[HSE06] chalcopyrite CdGeAs2, (110)-oriented surface, terminated by As over CdGe, from the bulk band edges: electron affinity (EA) = 4.58 eV
[r2SCAN] GdY15O24 (space group C2, monoclinic), (21-1)-oriented surface, terminated by 3 O over 3 O, 3 O, 3 O and 6 Y, from the bulk band edges: electron affinity (EA) = 1.55 eV
[r2SCAN] BaCoS2 (space group P-1), (001) surface, ending in BaCoS2 over BaCoS2, pattern: 1 of 2 that end so, from the bulk band edges: electron affinity (EA) = 3.65 eV
[HSE06] Ba2SiSe4 (space group P21/m, monoclinic), (001)-oriented surface, terminated by Ba over Se, from the bulk band edges: electron affinity (EA) = 1.42 eV
[r²SCAN+rVV10] Mg2HgSe3 (space group Cc), (010) surface, ending in MgHgSe2 over Mg2Se2, from the bulk band edges: electron affinity (EA) = 4.63 eV
[HSE06] orthorhombic Y2Mo3O12 (space group Pbcn, orthorhombic), (100)-oriented surface, terminated by O over O and MoO, from the bulk band edges: electron affinity (EA) = 3.70 eV
[HSE06] enargite (Cu3AsS4), (100)-oriented surface, terminated by CuAsS2 over Cu2S2, from the bulk band edges: electron affinity (EA) = 5.08 eV
[HSE06] Hf3N4 (space group C2/m, monoclinic), (100)-oriented surface, terminated by a half layer of Hf over N, from the bulk band edges: electron affinity (EA) = 0.76 eV